First-principles data

HgCdS2 (space group P-4m2) by r2SCAN => bulk modulus 59 GPa